Pt(Ge) in alpha-Ge (at the measured lattice, charge -1, spin 1/2, about Cs symmetry, nucleus: Ge with 1 Pt at 2.39 Å and 3 Ge at 2.44 to 2.49 Å, 2.39 Å from the atom with the most spin, mean of 2 alike) was studied in DD-PBE0 on HSE06 geometries (remark: sensitive to the k-mesh), where its spin-up minus spin-down electron count in the atom's Voronoi cell equals 0.103 electrons.
Within HSE, Mn on Hf's site in HfSiO4 (I41/amd) (charge -1, spin 2, about C2v symmetry, nucleus: Mn with 6 O at 1.97 to 2.22 Å, part of the defect and with the most spin) is found to have a spin-up minus spin-down electron count in the atom's Voronoi cell of 3.831 electrons, a site-projected net spin of s character (PAW sphere) of 0.019 electrons, an atomic p spin population ρ_p (PAW sphere) of 0.023 electrons and a d-orbital spin population in the atom's PAW sphere of 3.761 electrons.
Oᵢ–Nb(Zr) in monoclinic ZrO₂ (charge -2, spin 1/2, about C1 symmetry, nucleus: Nb with 8 O at 2.04 to 2.39 Å, part of the defect and with the most spin) was studied in r²SCAN on HSE06 geometries, where its spin-up minus spin-down electron count in the atom's Voronoi cell equals 0.747 electrons.
Within r²SCAN on HSE06 geometries, v(O)–W(Hf) in baddeleyite-type HfO₂ (charge 0, spin 1, on the O site with 4 Hf at a mean 2.20 Å, about C1 symmetry, nucleus: Hf with 7 O at 2.04 to 2.27 Å, 3.33 Å from the atom with the most spin) is found to have a spin-up minus spin-down electron count in the atom's Voronoi cell of 0.004 electrons.
Au on Si's site in 3C-SiC (F-43m) (3C polytype, charge +1, spin 1, about C1 symmetry, nucleus: Si with 4 C at 1.87 to 1.88 Å, 1.87 Å from the atom with the most spin) was studied in r²SCAN on HSE06 geometries (remark: the ground state is unsure), where its spin-up minus spin-down electron count in the atom's Voronoi cell equals 0.007 electrons.
Si(Al)–Cl(O) in alpha-Al₂O₃ (No. 167) (charge +1, spin 1/2, about C1 symmetry, nucleus: Cl with 3 Al at 2.12 to 2.23 Å and 1 Si at 2.38 Å, part of the defect, 2.38 Å from the atom with the most spin) was studied in r²SCAN on HSE06 geometries (remark: this charge is never the stable one), where its spin-up minus spin-down electron count in the atom's Voronoi cell equals 0.105 electrons.
V(B)–Si(B) in cubic BN (charge +1, spin 3/2, about Cs symmetry, nucleus: Si with 4 N at 1.65 to 1.71 Å, part of the defect, 4.03 Å from the atom with the most spin) was studied in DD-PBE0 on HSE06 geometries, where its spin-up minus spin-down electron count in the atom's Voronoi cell equals 0.003 electrons.
Within DD-PBE0 on HSE06 geometries, Ir(Si) in β-Si₃N₄ (No. 176) (charge -1, spin 1, about Cs symmetry, nucleus: Si with 4 N at 1.66 to 1.76 Å, 2.98 Å from the atom with the most spin, mean of 2 alike) (remark: the ground state is unsure) is found to have a spin-up minus spin-down electron count in the atom's Voronoi cell of 0.024 electrons.
Within r²SCAN on HSE06 geometries, Zr(Si)–C(Si) in α-quartz SiO₂ (charge -1, spin 1/2, about C1 symmetry, nucleus: Si with 4 O at 1.61 to 1.63 Å, 2.57 Å from the atom with the most spin) (remark: a lower, rearranged state exists) is found to have a spin-up minus spin-down electron count in the atom's Voronoi cell of 0.001 electrons.
Within PBEsol on HSE06 geometries, Ga on Sn's site next to Ga on Sn's site in rutile SnO2 (P42/mnm) (charge -1, spin 1/2, about Cs symmetry, nucleus: Sn with 6 O at 2.06 to 2.08 Å, 4.68 Å from the atom with the most spin) is found to have a spin-up minus spin-down electron count in the atom's Voronoi cell of -0.001 electrons.
Within r²SCAN on HSE06 geometries, a vanadium interstitial complexed with gold at a substitutional site in diamond cubic Si (charge -1, spin 3/2, about C3v symmetry, nucleus: Si with 4 Si at 2.34 to 2.36 Å, 5.97 Å from the atom with the most spin, mean of 3 alike) (remark: sensitive to the k-mesh) is found to have a spin-up minus spin-down electron count in the atom's Voronoi cell of 0.013 electrons.
C(O)–Al(Zr) in ordered Hf₀.₅Zr₀.₅O₂ (No. 7) (polar orthorhombic phase, Hf and Zr in alternate (001) planes, charge 0, spin 1/2, on the O site with 1 Hf and 2 Zr at a mean 2.11 Å, about C1 symmetry, nucleus: Hf with 7 O at 2.03 to 2.84 Å and 1 C at 2.31 Å, 2.31 Å from the atom with the most spin) was studied in r²SCAN on HSE06 geometries, where its spin-up minus spin-down electron count in the atom's Voronoi cell equals -0.004 electrons.
Coᵢ in zinc blende Si₀.₅Ge₀.₅ (an ordered alloy, charge 0, spin 3/2, about Td symmetry, nucleus: Si with 4 Ge at 2.40 Å, 4.61 Å from the atom with the most spin, mean of 12 alike) was studied in HSE, where its spin-up minus spin-down electron count in the atom's Voronoi cell equals 0.018 electrons, its site-projected net spin of s character (PAW sphere) equals 0.001 electrons and its atomic p spin population ρ_p (PAW sphere) equals 0.005 electrons.
Within HSE, Ru(Ti) in antiferrodistortive SrTiO₃ (charge 0, spin 1, about C1 symmetry, nucleus: Ti with 6 O at 1.87 to 2.04 Å, 3.92 Å from the atom with the most spin) (remark: some of the distortion may be the host's own) is found to have a spin-up minus spin-down electron count in the atom's Voronoi cell of 0.006 electrons, an atomic p spin population ρ_p (PAW sphere) of -0.001 electrons and a d-orbital spin population in the atom's PAW sphere of 0.005 electrons.
Within r²SCAN on HSE06 geometries, Pt on C's site in C (Fd-3m) (charge -1, spin 3/2, about Td symmetry, nucleus: C with 4 C at 1.52 to 1.55 Å, 3.94 Å from the atom with the most spin, mean of 12 alike) is found to have a spin-up minus spin-down electron count in the atom's Voronoi cell of 0.031 electrons.
Within PBEsol on HSE06 geometries, Ca on Y's site next to a vacancy of O in cubic Y2O3 (Ia-3) (charge 0, spin 1/2, on the Y site with 6 O at a mean 2.28 Å, about C1 symmetry, nucleus: Y with 5 O at 2.20 to 2.31 Å, 4.24 Å from the atom with the most spin) is found to have a spin-up minus spin-down electron count in the atom's Voronoi cell of 0.222 electrons.
Within r²SCAN on HSE06 geometries, Co(Ti) in rutile (TiO₂) (charge -1, spin 2, about D2h symmetry, nucleus: O with 3 Ti at 1.94 to 1.99 Å, 4.5 Å from the atom with the most spin, mean of 2 alike) (remark: the ground state is unsure) is found to have a spin-up minus spin-down electron count in the atom's Voronoi cell of 0.005 electrons.
Within HSE, Oᵢ–Ti(In) in bixbyite In₂O₃ (No. 206) (charge +2, spin 1/2, on the In site with 6 O at a mean 2.19 Å, about C1 symmetry, nucleus: In with 6 O at 2.13 to 2.24 Å, 4.94 Å from the atom with the most spin) is found to have a spin-up minus spin-down electron count in the atom's Voronoi cell of 0.000 electrons.
Within HSE, Y(Al)–Ca(Al) in wurtzite AlN (charge +1, spin 1, about Cs symmetry, nucleus: Ca with 5 N at 2.19 to 2.69 Å, part of the defect, 2.21 Å from the atom with the most spin) is found to have a spin-up minus spin-down electron count in the atom's Voronoi cell of 0.099 electrons, a site-projected net spin of s character (PAW sphere) of 0.016 electrons, an atomic p spin population ρ_p (PAW sphere) of 0.023 electrons and a d-orbital spin population in the atom's PAW sphere of 0.070 electrons.
V(Ga)–O(P) in zinc blende GaP (charge 0, spin 1, about C3v symmetry, nucleus: Ga with 4 P at 2.36 to 2.37 Å, 4.6 Å from the atom with the most spin, mean of 6 alike) was studied in PBEsol on HSE06 geometries, where its spin-up minus spin-down electron count in the atom's Voronoi cell equals 0.000 electrons.
Hᵢ–v(O) in ZrSiO₄ (No. 141) (charge -2, spin 1/2, about C1 symmetry, nucleus: Si with 4 O at 1.59 to 1.64 Å, 3.23 Å from the atom with the most spin) was studied in DD-PBE0 on HSE06 geometries, where its spin-up minus spin-down electron count in the atom's Voronoi cell equals 0.004 electrons.
Within r²SCAN on HSE06 geometries, Mn on Ga's site in zinc-blende GaAs (F-43m) (charge -1, spin 5/2, about Td symmetry, nucleus: Ga with 4 As at 2.45 to 2.46 Å, 6.93 Å from the atom with the most spin, mean of 12 alike) is found to have a spin-up minus spin-down electron count in the atom's Voronoi cell of 0.000 electrons.
Within PBEsol on HSE06 geometries, P(N)–Ca(Ga) in wurtzite GaN (No. 186) (charge 0, spin 1/2, about C3v symmetry, nucleus: P with 3 Ga at 2.23 Å and 1 Ca at 2.61 Å, part of the defect and with the most spin) is found to have a spin-up minus spin-down electron count in the atom's Voronoi cell of 0.500 electrons.
Vanadium (V, which isn't a vacancy) on Ga's site in InGaZnO4 (P2/m) (Ga and Zn ordered in rows, charge 0, spin 1, about Cs symmetry, nucleus: V with 5 O at 1.89 to 2.14 Å, part of the defect and with the most spin) was studied in r²SCAN on HSE06 geometries, where its spin-up minus spin-down electron count in the atom's Voronoi cell equals 1.830 electrons.